Calculated properties

film of cubic TiN(100) on trigonal Li2ZrF6(10-10) | r2SCAN+rVV10 (remark: this method failed a lab check: work of separation) | work of separation per unit area 0.481 J m-2
film of cubic PbTiO3(110) on cubic La2O3(110) | r2SCAN+rVV10 | work of separation per unit area 1.83 J m-2 | minimum interfacial distance 1.98 Å | interfacial dipole 2.27 eV
cubic Nb(110) on top of tetragonal ZnAl2Se4(100) | r2SCAN+rVV10 with HSE06 band edges (remark: this method failed a lab check: a barrier's change between two metals on one substrate) | Schottky barrier Φ_n 1.55 eV | Schottky barrier Φ_p 1.68 eV
film of monoclinic Lu2Si2O7(110) on cubic Ar(111) | r2SCAN+rVV10 | work of separation per unit area 0.125 J m-2 | minimum interfacial distance 3.08 Å | interfacial dipole 0.213 eV
P-6m2 NbN(10-12) on P-42m AgIn5Se8(001), fit 2 | r2SCAN+rVV10 with HSE06 band edges (remark: this method failed a lab check: a barrier's change between two metals on one substrate) | Schottky barrier Φ_n 0.915 eV | Schottky barrier Φ_p 0.266 eV
Al0.8125Ga0.1875As/GaAs0.625Sb0.375 heterojunction, pseudomorphic on GaAs(001) | HSE06 with spin–orbit coupling | conduction band offset (second layer relative to the first layer) -0.0748 eV | valence band offset (first layer relative to the second layer) -1.03 eV | calculated energy gap of the first layer 1.97 eV | calculated energy gap of the second layer 0.859 eV
amorphous Al1O1.09N0.27 on 4H-SiC | dielectric-dependent PBE0 (remark: a learned potential made the glass) | calculated gate dielectric bandgap 5.93 eV
Fm-3m Pt(110) on I-42m Ag2BaGeS4(100) | r2SCAN+rVV10 (remark: this method failed a lab check: work of separation) | work of separation per unit area 1.71 J m-2
P4/mmm PdHg(110) on P21 Te2O5(001) | r2SCAN+rVV10 | minimum interfacial distance 2.28 Å | interfacial dipole -0.654 eV
Na0.5Ag0.5TaO3/Sr0.5Ca0.5Sn0.25Ti0.75O3 heterojunction, pseudomorphic on K0.5Ag0.5TaO3(001) | a dielectric-dependent hybrid with spin–orbit coupling (remark: this method failed a lab check: barrier for electrons) | conduction band offset (second layer relative to the first layer) -0.104 eV
film of cubic VN(100) on cubic KI(110) | r2SCAN+rVV10 | minimum interfacial distance 2.92 Å | interfacial dipole 0.449 eV
tetragonal Ga2AsP(100) [zincblende (110)]/tetragonal CuInSe2(110) heterojunction | r2SCAN+rVV10 with HSE06 band edges | valence band offset (film relative to the substrate) 0.0466 eV | conduction band offset (film relative to the substrate) 1.06 eV
Fd-3m Si(110) on Pnma Ca2GeO4(010) | r2SCAN+rVV10 | work of separation per unit area 1.49 J m-2 | minimum interfacial distance 1.69 Å | interfacial dipole 2.15 eV
P-3m1 CaI2(0001) on P63/m Si3N4(0001) | r2SCAN+rVV10 | work of separation per unit area 0.435 J m-2 | minimum interfacial distance 2.94 Å | interfacial dipole -1.74 eV
HfSc on top of HfO2 | r2SCAN with HSE06 band edges (remark: a learned potential made the glass; doubtful) | Schottky barrier Φ_p 4.49 eV
Ta4GaSi (P4/mcc) | r²SCAN | calculated density 13.88 g/cm3 | energy above the lowest-energy combination of other phases 10 meV/atom | cohesive energy 7.02 eV/atom | total DOS at the Fermi energy 0.54 per eV per atom